First-principles data

Crystal & Theory & Energy from the start [eV] \\
\hline
Si: silicon with 1 C and 1 P added, and 3 Si removed, in charge state +1, structure 2cea30 & PBEsol & 0.37 \\